Computed values

Crystal  Space group  Functional  Result  measured
2H-copper indium oxide  P6$_3$/mmc  r2SCAN+U+rVV10  volumetric mass density 6.44 g/cm3; energy above the lowest-energy combination of other phases 15 meV per atom  -
Mo$_4$Ir$_5$Ge  P2$_1$  r²SCAN  volumetric mass density 15.76 g/cm3; energy above the lowest-energy combination of other phases 44 meV per atom; cohesive energy E$_c$ 6.50 eV/atom; total DOS at the Fermi energy 0.60 per eV per atom  -
SnMo3SiN5  P-3  r2SCAN+rVV10  volumetric mass density 6.39 g/cm3; energy above the lowest-energy combination of other phases 98 meV per atom; cohesive energy E$_c$ 5.70 eV/atom; total DOS at the Fermi energy 0.08 per eV per atom  -
SrFeSi2O6  I4/m  r2SCAN+U  volumetric mass density 3.76 g/cm3; energy above the lowest-energy combination of other phases 77 meV per atom  -
Bi$_6$TcO$_{12}$  P$\bar{1}$  r²SCAN  volumetric mass density 8.84 g/cm3; cohesive energy E$_c$ 4.18 eV/atom  -
Ga$_4$O$_3$  Pnnm  r²SCAN  volumetric mass density 5.34 g/cm3; energy above the lowest-energy combination of other phases 261 meV per atom; cohesive energy E$_c$ 4.09 eV/atom; total DOS at the Fermi energy 0.04 per eV per atom  -
HfTa$_2$W$_4$  C2/m  r²SCAN  volumetric mass density 17.77 g/cm3; energy above the lowest-energy combination of other phases 143 meV per atom; cohesive energy E$_c$ 7.72 eV/atom; total DOS at the Fermi energy 0.85 per eV per atom  -
BaFe$_2$P$_4$  I4/mmm  r²SCAN  volumetric mass density 4.97 g/cm3; energy above the lowest-energy combination of other phases 118 meV per atom; cohesive energy E$_c$ 4.13 eV/atom; total DOS at the Fermi energy 0.66 per eV per atom  -
TaRh$_3$Ge$_3$  Pnma  r²SCAN  volumetric mass density 10.49 g/cm3; energy above the lowest-energy combination of other phases 239 meV per atom; cohesive energy E$_c$ 5.48 eV/atom; total DOS at the Fermi energy 0.52 per eV per atom  -
Y$_2$MgS$_4$  Cmmm  r2SCAN+rVV10  volumetric mass density 3.39 g/cm3; cohesive energy E$_c$ 5.38 eV/atom  Y2MgS4 (α, Yb3S4 type, Pnma): density = 3.62 g/cm³ (low-temperature modification, direct density measurement)
Y2GeTe4  P4/mmm  r2SCAN+rVV10  volumetric mass density 5.54 g/cm3; energy above the lowest-energy combination of other phases 179 meV per atom; cohesive energy E$_c$ 4.30 eV/atom; total DOS at the Fermi energy 0.21 per eV per atom  -
Rb$_6$Sr$_6$Lu$_6$Ag$_2$SnTe$_7$O$_{42}$  R$\bar{3}$  r²SCAN  volumetric mass density 6.93 g/cm3; energy above the lowest-energy combination of other phases 9 meV per atom; cohesive energy E$_c$ 4.92 eV/atom  -